Calculations on the (110) facet of tetra-auricupride (AuCu) (film 4.0 angstroms in thickness) with PET-OMAD-S (machine-learned potential) yield an E_surf of 1.42 J/m^2. Calculations on ordered Sn0.5Si0.5O2(110) surface in I41/amd (film 7.0 angstroms in thickness) with PBE yield a calculated band gap of 1.68 eV. Calculations on calcium molybdenum oxide(001) surface in I41/a (film 8.3 angstroms in thickness) with HSE06 yield an ionization potential of 8.47 eV. With rVV10, we obtain for a two-dimensional structure of ordered In0.5Ga0.5S in P63mc (thickness of 3 layers) (remark: doubtful) an electron affinity χ of 5.54 eV. Calculations on W2MoN3 in P-6m2 with PBE yield an average DOS within approximately ±0.4 eV of the Fermi level of 0.520 states/eV per atom. Calculations on the Zr_Ti defect in Ti2CuAl in Cmmm (dopant: Zr, 25%) with optB88-vdW yield an average DOS within approximately ±0.4 eV of the Fermi level of 0.953 states/eV per atom. With rev-vdW-DF2, we obtain for the As_Se defect (site 4 of 5) in NbMo3Se5Te3 in P3m1 (dopant: As, 20%) a cell parameter a of 3.430 Å, a lattice parameter c of 26.28 Å, an average nearest-neighbor distance at the 3-coordinate dopant site of 2.553 Å and a ΔV/V (per-atom volumes) of -1.064 %. Calculations on BiSb3Se3Te3 in Cm with HSE06@PBE yield a calculated band gap of 0.30 eV. Calculations on GeSi5(010) surface in Imm2 (d_slab = 5.8 Å, hydrogen termination) with LDA yield a calculated lowest direct bandgap of 1.382 eV. Calculations on Ta3Nb3S4O4 in Pm with PBEsol yield an average DOS within approximately ±0.4 eV of the Fermi level of 0.378 states/eV per atom. Calculations on Al2Cu(010) surface in Cmcm (film 17.5 angstroms in thickness) with r2SCAN+D3(BJ)-ATM yield an E_surf of 1.45 J/m^2. With PBEsol, we obtain for WCrSi4 in C2/m an average DOS within approximately ±0.4 eV of the Fermi level of 0.178 states/eV per atom. Calculations on the Si_Pd (q = 0) defect (site 2 of 3) in PtPd5Si3 in Amm2 (supercell of 36 atoms) with PBE yield an average DOS within approximately ±0.4 eV of the Fermi level of 0.234 states/eV per atom. Calculations on a two-dimensional structure of HfSSe in P3m1 (thickness of 3 layers) with r²SCAN (remark: doubtful) yield an electron affinity χ of 5.16 eV. With PBEsol, we obtain for the Zr_Ti defect (site 1 of 2) in TiSi2C3 in P3m1 (sublattice concentration 1/8) a cell parameter a of 3.154 Å, a lattice parameter c of 15.72 Å, an average nearest-neighbor distance at the 4-coordinate dopant site of 2.104 Å and a ΔV/V (per-atom volumes) of 1.102 %. Calculations on the S_i (q = 0) defect in ordered AlSe0.5S0.5 in P-6m2 (vs. pure elements, 72 atoms/cell) with PBE+D3 (remark: doubtful: it includes the strain energy of another functional's geometry) yield an E_f of -0.98 eV. With r²SCAN, we obtain for the Sb_S defect in a sheet of germanium(II) sulfide (dopant: Sb, 12.5%) a vertical distance between the top and bottom atoms of 3.133 Å, an average nearest-neighbor distance at the 3-coordinate dopant site of 2.759 Å and a per-atom area change ΔA/A0 of -2.861 %. Calculations on a sheet of VSSe in P63mc (2 layers) with MS2 (remark: doubtful) yield a WF of 5.54 eV. Calculations on the Zr_i (q = 0) defect in cubic zirconium monocarbide (in the zirconium-rich limit, using a cell of 54 atoms) with PBEsol yield an E_f of 9.53 eV. With PBE+D3(BJ), we obtain for the Cl_Se defect (site 2 of 4) in WSSe in P3m1 (sublattice concentration 1/12) a cell parameter a of 3.201 Å, a lattice parameter c of 24.86 Å, an average nearest-neighbor distance at the 3-coordinate dopant site of 2.485 Å and a ΔV/V (per-atom volumes) of -0.882 %. With LDA, we obtain for EuGe2-type barium silicide(11-20) surface (film 10.1 angstroms in thickness) (remark: doubtful: it includes the strain energy of another functional's geometry) an E_surf of 0.66 J/m^2. Calculations on BaSnF6 in R-3 with HSEsol yield a calculated band gap of 7.21 eV. With PBE, we obtain for L12 Pt3Mn(111) surface in Pm-3m (film 6.8 angstroms in thickness) an average DOS within approximately ±0.2 eV of the Fermi level of 1.086 states/eV per atom, a spin polarization near the Fermi level of -7.75 % and a largest local spin magnetic moment μ_spin of 4.016 μB. With PET-OMAD-S (machine-learned potential), we obtain for LiCuZr4Sb6 in I-42m an incompressibility of 89 GPa. Calculations on potassium hexachlorotellurate(IV) in Fm-3m with rSCAN (remark: doubtful: it includes the strain energy of another functional's geometry) yield a formation energy from the elements of -1.42 eV atom⁻¹. With PBE0@PBE, we obtain for AlBAs2(11-20) surface in R3m (film 3.7 angstroms in thickness) an ionization potential of 6.25 eV. With HSE06@PBE, we obtain for the (010) surface of β-TaNO in P21/c (7.6 Å film) a calculated band gap of 1.80 eV. Measurements on bulk TaNO (P21/c) find a band gap of 2.4 eV (powder, metal-loaded photocatalyst). With PBE, we obtain for hexagonal lanthanum oxysulphide(11-20) surface (film 8.1 angstroms in thickness) an E_surf of 0.84 J/m^2. Calculations on the (11-20) surface of Pt2CdSn in P-6m2 (8.3 Å film) with PBE (remark: doubtful) yield an average DOS within approximately ±0.2 eV of the Fermi level of 0.357 states/eV per atom. With r²SCAN, we obtain for HgGeSb2 in R3m an average DOS within approximately ±0.4 eV of the Fermi level of 0.321 states/eV per atom. With r2SCAN+D4, we obtain for the (001) surface of β-Li2SO4 in P21/c (8.0 Å film) an electron affinity χ of 0.89 eV. With PBEsol, we obtain for MgZrRuIn(110) surface in P4mm (film 6.9 angstroms in thickness) an E_surf of 1.50 J/m^2.